First-principles data

| crystal | symmetry | case | functional | result |
|---|---|---|---|---|
| nickel tin antimonide Ni₂SnSb | Pbcm | (010)-oriented surface, 10.2 Å thick layer | r²SCAN+rVV10 | density of states within about 0.2 eV of the Fermi energy 0.563 states/eV per atom |
| Sr-Pd-Ni compound Sr₆PdNi | P-31c | Pt incorporated on the Pd sublattice (Pt(Pd)), 1 out of 4 | HSE06 | theoretical gap between the highest occupied and lowest unoccupied levels 0.000 eV; maximum atom-resolved spin moment 0.225 μB |
| copper calcium yttrium sulfide Cu₃CaYS₄ | P-43m | - | r2SCAN | harmonic average of the effective mass of holes over crystal directions 1.179 m0 |
| Hf-Cu-Zn compound Hf₄CuZn | P4/mcc | (101)-oriented surface, 5.9 Å thick layer | r2SCAN | ⟨dNN⟩ 2.682 Å; extent of the slab's atomic coordinates along the surface normal 4.388 Å; minimum interatomic distance 2.544 Å |
| Fe-Ni-Ga compound Fe₅Ni₆Ga | C2/m | - | PBEsol | density of states within about 0.4 eV of the Fermi energy 0.820 states/eV per atom; DOS spin polarization near EF -35.33 %; maximum atom-resolved spin moment 2.549 μB |
| tantalum antimonide Ta₅Sb₄ | I4/m | (001)-oriented surface, 3.5 Å thick layer | HSE06 | density of states within about 0.2 eV of the Fermi energy 0.777 states/eV per atom |
| RhSbSe₄ | C2/m | freestanding sheet, 4L | r2SCAN | theoretical energy gap 0.77 eV |
| magnesium lead manganese oxide Mg₂PbMnO₆ | R3 | Sb incorporated on the Pb sublattice (Sb(Pb)), 1 out of 4 | r2SCAN | cell length a 5.172 Å; unit-cell parameter c 13.86 Å; average nearest-neighbor distance at the 6-coordinate dopant site 2.021 Å; change in average atomic volume -0.446 % |